DFT results

Task: estimate the HSE06 + one-dimensional multiphonon theory result for Os on Al's site in wurtzite AlN (P63mc) (net spin 1 μB at charge +2 and 0 μB at charge +1) (remark: the carrier changes its orbital on the way; from an extrapolated curve; such values missed their lab check badly, and real capture can be far faster).
Answer: direct nonradiative multiphonon hole capture cross section at T = 300 K, initial charge state +1 1.2e-22 cm², direct nonradiative multiphonon hole capture cross section at T = 150 K, initial charge state +1 9.1e-24 cm², direct nonradiative multiphonon hole capture cross section at T = 450 K, initial charge state +1 5.1e-22 cm², Cp (300 K, direct multiphonon capture, defect charge q = +1 before capture) 1.1e-15 cm³/s and activation energy of the hole capture cross section near 300 K for charge state +1 0.09 eV

Task: estimate the DD-r²SCAN + one-dimensional multiphonon theory with HSE06 coupling result for vanadium incorporated on the Ti sublattice in rutile titanium(IV) oxide (P4_2/mnm) (total spin moment of 0 μB in the +1 charge state and 1 μB in the 0 charge state) (remark: depends on the cell's size; from an extrapolated curve; other routes probably dominate; such values missed their lab check badly, and real capture can be far faster).
Answer: direct multiphonon-emission cross section for conduction-band electron capture at 300 K, q = +1 1.6e-16 cm²

Q: What does DD-r²SCAN + one-dimensional multiphonon theory with HSE06 coupling give for a F interstitial complexed with a missing Si atom in 4H-carborundum (at the h site of Si, total magnetic moment 0 μ_B for q = +1 and 1 μ_B for q = 0) (remark: the same atoms are lower as another defect; the spin is unsure; such values missed their lab check badly, and real capture can be far faster)?
A: The direct nonradiative multiphonon hole capture cross section at T = 300 K, initial charge state 0 is 2.3e-14 cm².